Computed values

1. β-silicon nitride (P63/m, No. 176), germanium on the silicon site, in its lowest form at each charge: DD-r2SCAN (remark: not checked against measurements) lowest eigenvalue of the elastic dipole tensor in charge state 0 (positive for lattice expansion) 6.1 eV, intermediate eigenvalue of the elastic dipole tensor in charge state 0 (positive for lattice expansion) 6.9 eV, elastic dipole tensor, max. principal value (q = 0, > 0 for expansion) 7.0 eV
2. hexagonal lanthana, silicon–hydrogen complex (Si_La–H_i), in its lowest form at each charge: r2SCAN (remark: not checked against measurements) lowest principal elastic dipole moment at charge -2 and EF = Ev (positive sign: defect expands the lattice) 1.6 eV, median eigenvalue of Pij for q = -2 and EF = Ev (positive = lattice expansion) 6.0 eV, largest elastic dipole eigenvalue at charge -2, Fermi energy at the valence-band maximum (positive if the lattice expands) 11.1 eV
3. HZO (HfZrO4) (Pc, No. 7), vacancy–hydrogen complex (V_Hf–H_i), an ordered alloy, in its lowest form at each charge: DD-r2SCAN (remark: not checked against measurements) lowest principal elastic dipole moment at charge -1 and EF = Ev (positive sign: defect expands the lattice) -2.1 eV, median eigenvalue of Pij for q = -1 and EF = Ev (positive = lattice expansion) 8.1 eV, largest elastic dipole eigenvalue at charge -1, Fermi energy at the valence-band maximum (positive if the lattice expands) 14.8 eV
4. cubic yttria (Ia-3, No. 206), zirconium on the yttrium site, in its lowest form at each charge: HSE06 (remark: the supercell may bias an open shell's anisotropy; not checked against measurements) lowest eigenvalue of the elastic dipole tensor in charge state 0 (positive for lattice expansion) -6.3 eV, intermediate eigenvalue of the elastic dipole tensor in charge state 0 (positive for lattice expansion) -3.6 eV, elastic dipole tensor, max. principal value (q = 0, > 0 for expansion) -3.6 eV